DFT results

| formula | space group | case | theory | remark | formation energy E_f [eV] |
|---|---|---|---|---|---|
| BaCoP₂O₇ | P1̄ | V_{O}× defect, site 2i at 0.27 0.63 0.09, O-rich | r2SCAN+U | - | 4.42 |
| Ca10Al6Ge9 | R-3m | neutral Ca vacancy, site 18h at 0.1 0.9 0.25, Ca-rich | DFT-r2SCAN | - | 1.92 |
| Sr₂Nb₅O₉ | P4/mmm | V_{Sr}× defect, Sr-rich | DFT-r2SCAN | - | 3.06 |
| lanthanum yttriate | Ibca | V_{O}× defect, site 16f at 0.13 0.1 0.85, O-rich | DFT-r2SCAN | - | 6.78 |
| cadmium carbodiimide | R3̄m | V_{N}× defect, N-rich | DFT-r2SCAN | - | 2.68 |
| ScNi₂Si₂ | I4/mmm | V_{Si}× defect, Si-rich | DFT-r2SCAN | - | 2.86 |
| Cu2GeTe3 | Imm2 | neutral Te vacancy, site 2b at 0 0.5 0.24, Te-rich | r2SCAN+rVV10 | - | 1.54 |
| AgCr₂Te₄ | Fd3̄m | V_{Ag}× defect, Ag-rich | r2SCAN+rVV10 | - | 0.68 |
| BT2 | C2 | V_{Ti}× defect, site 4c at 0.17 0.51 0.2, Ti-rich | DFT-r2SCAN | - | 12.46 |
| ordered AlAs₀.₅P₀.₅ | P4̄m2 | V_{As}× defect, As-rich | DFT-r2SCAN | - | 4.35 |
| RbYbSb | P4/nmm | V_{Yb}× defect, Yb-rich | r2SCAN+rVV10 | may be in an excited spin state | 1.35 |
| AgCuGa₂O₄ | P6̄m2 | V_{O}× defect, site 2g at 0 0 0.18, O-rich | DFT-r2SCAN | - | 4.25 |
| K₃BS₃ | P2₁/c | V_{S}× defect, site 4e at 0.35 0.19 0.9, S-rich | r2SCAN+rVV10 | - | 4.21 |
| mackinawite (iron monosulfide) | P4/nmm | V_{S}× defect, S-rich | r2SCAN+rVV10 | - | 3.86 |
| Gd3Y5O12 | P1 | neutral O vacancy, site 1a at 0.01 0.75 0.96, O-rich | DFT-r2SCAN | - | 6.89 |
| Zr₄Co₄Si₇ | I4/mmm | V_{Si}× defect, site 8i at 0.41 0 0, Si-rich | DFT-r2SCAN | - | 1.98 |
| Ta₂Cr₂C₃ | C2/m | V_{Ta}× defect, Ta-rich | DFT-r2SCAN | - | 4.60 |
| CaPdF₆ | R3̄ | V_{F}× defect, F-rich | DFT-r2SCAN | - | 2.88 |
| ordered Mg₀.₂₅Hg₀.₅Cd₀.₂₅Te | I4̄2m | V_{Te}× defect, Te-rich | r2SCAN+rVV10 | - | 1.95 |
| ScSiSe₃ | R3̄ | V_{Si}× defect, Si-rich | r2SCAN+rVV10 | - | 2.86 |
| Ta2C | Pnnm | neutral Ta vacancy, Ta-rich | DFT-r2SCAN | - | 5.17 |
| La₆Cu₂C | P2₁/c | V_{C}× defect, C-rich | DFT-r2SCAN | - | 0.60 |
| Sc3RuC4 | Immm | neutral Ru vacancy, Ru-rich | DFT-r2SCAN | - | 1.85 |
| Hf₃P₂ | Pnma | V_{P}× defect, site 4c at 0.47 0.25 0.82, P-rich | DFT-r2SCAN | - | 4.63 |